First-principles data

Calculations on Al8Cu4Lu (space group I4/mmm) with DFT-r2SCAN yield an atomic volume of 15 Å3/atom.
Calculations on Pt4Pr3 (space group R-3) with DFT-r2SCAN yield a partial DOS of Pr 5d states at EF per eV and Pr atom of 0.59 and a partial DOS of Pt 5d states at EF per eV and Pt atom of 0.12.
With DFT-r2SCAN, we obtain for CrRaS3 (space group P63/mmc) an average Bader charge of Ra of 1.59 e, an average Bader charge of Cr of 1.41 e and an average Bader charge of S of -1.00 e.
Calculations on Hf5Sb (space group C2/m) with DFT-r2SCAN yield an absorptive part ε2 of the interband dielectric function averaged from 800 to 2500 nm of 40.